Mg3ZnO4 in #221 by rigid-ion Morse (force field) → energy relative to the C2/m structure 1.40 meV/atom
Rb3CrF6 in #139 by LDA+U → net moment 0.3 μB per atom